According to r²SCAN+rVV10, La<sub>8</sub>Bi<sub>3</sub>AsTe<sub>4</sub> in No. 166 has a formation energy of -1.7 eV per atom.

According to r2SCAN, intermetallic SrMg<sub>4</sub>ZnIn<sub>2</sub> in No. 166 has a formation energy of -0.2 eV per atom.

At the r2SCAN level, CaEuReH<sub>6</sub> (calcium europium rhenium hydride) in No. 216 shows a formation energy of -0.5 eV per atom.

At the r²SCAN+rVV10 level, Fr<sub>4</sub>AuCl<sub>3</sub> (francium gold chloride) in No. 65 shows a formation energy of -1.7 eV per atom.

At the r2SCAN level, GaAlGe (gallium aluminum germanide) in No. 62 shows a formation energy of 0.1 eV per atom.

At the r2SCAN level, CaAg2PdF6 in C2/m shows a formation energy of -2.1 eV per atom.

At the r2SCAN level, YAu8Zn4 in I4/mmm shows a formation energy of -0.4 eV per atom.

At the r2SCAN level, Y2MgAl2 in P4/mbm shows a formation energy of -0.4 eV per atom.

According to r2SCAN, Ag<sub>2</sub>HfTeO<sub>6</sub> in No. 146 has a formation energy of -1.6 eV per atom.

According to r2SCAN, Rb<sub>2</sub>EuF<sub>6</sub> (rubidium europium fluoride) in No. 164 has a formation energy of -3.1 eV per atom.

At the r2SCAN level, intermetallic TiV<sub>6</sub>Al in No. 38 shows a formation energy of -0.1 eV per atom.

At the r2SCAN level, SrAgSF in P4/nmm shows a formation energy of -2.3 eV per atom.

According to r2SCAN, intermetallic Sr<sub>2</sub>MgAg<sub>2</sub> in No. 15 has a formation energy of -0.2 eV per atom.

According to r2SCAN, Sm4Pd10In21 in C2/m has a formation energy of -0.6 eV per atom.

According to r2SCAN, BaSn<sub>2</sub>F<sub>6</sub> (barium tin fluoride) in No. 15 has a formation energy of -3.0 eV per atom.

At the r2SCAN level, Ba6Rh2Ag in P-31m shows a formation energy of -0.2 eV per atom.

At the r2SCAN level, intermetallic Dy<sub>6</sub>Ni<sub>2</sub>Ga in No. 71 shows a formation energy of -0.4 eV per atom.

At the r²SCAN+rVV10 level, Ag<sub>4</sub>GeSb<sub>3</sub>Te<sub>8</sub> in No. 166 shows a formation energy of -0.1 eV per atom.

At the r2SCAN level, intermetallic Ag<sub>6</sub>AuBi in No. 123 shows a formation energy of 0.0 eV per atom.

At the r²SCAN+rVV10 level, RbGeSbBr<sub>6</sub> in No. 149 shows a formation energy of -0.9 eV per atom.

According to r2SCAN, intermetallic Mg<sub>2</sub>AgAl in No. 63 has a formation energy of -0.1 eV per atom.

According to r²SCAN+rVV10, Rb<sub>2</sub>PaI<sub>2</sub>Cl<sub>4</sub> in No. 139 has a formation energy of -2.0 eV per atom.

According to r2SCAN, intermetallic BaLa<sub>5</sub>Zn<sub>4</sub> in No. 123 has a formation energy of -0.2 eV per atom.

According to r2SCAN, intermetallic RhIrGa<sub>2</sub> in No. 123 has a formation energy of -0.6 eV per atom.

At the r²SCAN+rVV10 level, UH₂I₂Cl₂ in C2/m shows a formation energy of -1.1 eV per atom.

At the r2SCAN level, YPd7Si2 in I4/mmm shows a formation energy of -0.8 eV per atom.

According to r²SCAN+rVV10, Fr<sub>3</sub>Sb<sub>2</sub>Cl<sub>9</sub> in No. 164 has a formation energy of -1.7 eV per atom.

According to r2SCAN, intermetallic Mg<sub>2</sub>AgIn in No. 25 has a formation energy of -0.1 eV per atom.

According to r2SCAN, intermetallic Zr<sub>2</sub>ZnIn<sub>3</sub> in No. 65 has a formation energy of -0.4 eV per atom.

According to r²SCAN+U+rVV10, Al<sub>2</sub>VBr<sub>8</sub> (aluminum vanadium bromide) in No. 12 has a formation energy of -1.2 eV per atom.

According to r2SCAN, NH<sub>4</sub>CsCl<sub>2</sub> in No. 141 has a formation energy of -1.0 eV per atom.

At the r2SCAN level, K<sub>5</sub>TaO<sub>5</sub> (potassium tantalum oxide) in No. 15 shows a formation energy of -2.1 eV per atom.